First-principles data

compound  system  theory  remark  result
InN:Te (P63mc, [Te] = 2.0×10²¹ cm⁻³, 6.25% of N sites)  periodic dopants in charge state q = 0, undoped lattice parameters from r2SCAN, w/o SOC  HSE06 on r2SCAN geometries  this method missed its lab check  ΔE_BM (pristine host, rigid-band model, equal electron density) 2.386 eV; m*_e,opt of the undoped host in the RBA at matched carrier density 0.522 m_0; unscreened plasma energy of the undoped host in the rigid-band approximation at the same electron concentration 2.30 eV
β-Ga2O3:Ta (C2/m) with [Ta] = 3.2×10²¹ cm⁻³ (8.33% of the Ga sites)  neutral dopant in a periodic supercell, site coordinated by 6 O, undoped r2SCAN lattice parameters, C_s site symmetry, without SOC  HSE06 on r2SCAN geometries  this method missed its lab check; dopant states pin the Fermi level, so the carrier count is an estimate  ΔE_BM (pristine host, rigid-band model, equal electron density) 1.573 eV; m*_e,opt of the undoped host in the RBA at matched carrier density 0.498 m_0; unscreened plasma energy of the undoped host in the rigid-band approximation at the same electron concentration 2.37 eV
rutile GeO2 (P42/mnm) with W on 4.17% of the Ge sites (1.5×10²¹ cm⁻³)  periodic array of neutral dopants, at the undoped r2SCAN lattice, site symmetry mmm, no spin-orbit coupling  r²SCAN  the same calculation in HSE06 missed its lab check; another form is close in energy, and other methods may prefer it; dopant states pin the Fermi level, so the carrier count is an estimate  ΔE_BM (pristine host, rigid-band model, equal electron density) 0.230 eV; m*_e,opt of the undoped host in the RBA at matched carrier density 0.289 m_0; unscreened plasma energy of the undoped host in the rigid-band approximation at the same electron concentration 0.534 eV
hafnium-doped GaAs (F-43m) with a dopant concentration of 3.4×10²⁰ atoms/cm³ (1.56% of the gallium replaced)  periodic dopants in charge state q = 0, undoped lattice parameters from r2SCAN, w/o SOC  r²SCAN  the same calculation in HSE06 missed its lab check; dopant states pin the Fermi level, so the carrier count is an estimate  ΔE_BM (pristine host, rigid-band model, equal electron density) 0.355 eV; m*_e,opt of the undoped host in the RBA at matched carrier density 0.104 m_0; unscreened plasma energy of the undoped host in the rigid-band approximation at the same electron concentration 0.477 eV
tungsten-doped Zn2SnO4 (P4122) (W on 6.25% of Sn sites, 7.7 × 10²⁰ W atoms per cm³)  periodic dopants in charge state q = 0, undoped lattice parameters from r2SCAN, w/o SOC  r²SCAN  the same calculation in HSE06 missed its lab check; dopant states pin the Fermi level, so the carrier count is an estimate  ΔE_BM (pristine host, rigid-band model, equal electron density) 0.908 eV; m*_e,opt of the undoped host in the RBA at matched carrier density 0.390 m_0; unscreened plasma energy of the undoped host in the rigid-band approximation at the same electron concentration 1.57 eV
tellurium-doped InSb (F-43m) with a dopant concentration of 4.5×10²⁰ atoms/cm³ (3.12% of the antimony replaced)  neutral dopants in a periodic supercell, lattice constants fixed at the undoped r2SCAN+rVV10 values, without SOC  LAK on r2SCAN geometries  the same calculation in HSE06 missed its lab check  ΔE_BM (pristine host, rigid-band model, equal electron density) 0.936 eV; m*_e,opt of the undoped host in the RBA at matched carrier density 0.185 m_0; unscreened plasma energy of the undoped host in the rigid-band approximation at the same electron concentration 1.83 eV
germanium (space group Fd-3m) substitutionally doped with magnesium to 6.8×10²⁰ atoms/cm³ (1.56 atomic percent)  non-SOC calculation, ordered array of neutral impurities, host at its undoped r2SCAN lattice constants, conduction band edge defined at L  r²SCAN  the same calculation in HSE06 missed its lab check  upward shift of the absorption onset energy (pristine host, same hole density, uniform neutralising background) 0.915 eV; m*_opt (undoped host + jellium, same hole concentration) 0.319 m_0; unscreened intraband plasma energy ħω_p of the undoped host cell charged with an equal number of holes in jellium 2.43 eV
aluminum-doped ZnTe (F-43m) with a dopant concentration of 5.6×10²⁰ atoms/cm³ (3.12% of the zinc replaced)  neutral dopants in a periodic supercell, lattice constants fixed at the undoped r2SCAN+rVV10 values, without SOC  LAK on r2SCAN geometries  the same calculation in HSE06 missed its lab check; the sampled k-points may miss some valleys  optical band gap widening (undoped host, same electron concentration, jellium background) 0.523 eV; optical effective mass of the undoped host with the same number of electrons added in a jellium background 0.254 m_0; unscreened free-carrier plasma energy of the undoped crystal with as many electrons and a uniform neutralising background 1.74 eV
CdTe (F-43m) with Cu on 6.25% of the Cd sites (9.0×10²⁰ cm⁻³)  periodic array of neutral dopants, at the undoped r2SCAN+rVV10 lattice, no spin-orbit coupling  HSE06 on r2SCAN geometries  this method missed its lab check  increase in the optical gap ΔE_g,opt 0.141 eV; hole conductivity effective mass 0.625 m_0; intraband plasma frequency 1.41 eV
selenium-doped InSb (F-43m) with a dopant concentration of 2.3×10²⁰ atoms/cm³ (1.56% of the antimony replaced)  neutral dopants in a periodic supercell, lattice constants fixed at the undoped r2SCAN+rVV10 values, without SOC  r²SCAN  the same calculation in HSE06 missed its lab check; the sampled k-points may miss some valleys  optical band gap widening (undoped host, same electron concentration, jellium background) 0.886 eV; optical effective mass of the undoped host with the same number of electrons added in a jellium background 0.160 m_0; unscreened free-carrier plasma energy of the undoped crystal with as many electrons and a uniform neutralising background 1.39 eV